DFT results

Compound, System, Method, Remark, Shortest bond length between an Zr atom of the adsorbate and an O atom of the surface [Å], Shortest bond length between an N atom of the adsorbate and an Ge atom of the surface [Å], Largest Zr-N bond length change upon adsorption [Å], Largest C-N bond length change upon adsorption [Å], Largest C-H bond length change upon adsorption [Å]
"ZrCp(NMe2)3 adsorbed on Ge(100)-(2×1), with one OH and one H on each dimer, and every OH on the same side of the row", "intact molecule, surface coverage 0.78 nm^-2", r2SCAN+rVV10, "at best metastable, as a reacted form is lower in r2SCAN+rVV10", 2.17, 2.00, 0.335, 0.025, -0.011